Calculated properties

| compound | space group | system | method | lattice parameter a [Å] | unit-cell parameter c [Å] | D_calc [g/cm3] | average nearest-neighbor distance [Å] | shortest La–neighbor distance in the first coordination shell [Å] | maximum first-shell La–neighbour separation r_max [Å] |
|---|---|---|---|---|---|---|---|---|---|
| rhombohedral La2Au4GaSb | No. 166 | under biaxial strain of -2.4% in the (10-10) plane | GGA-PBEsol | 5.189 | 23.67 | 11.80 | 2.851 | 2.972 | 3.617 |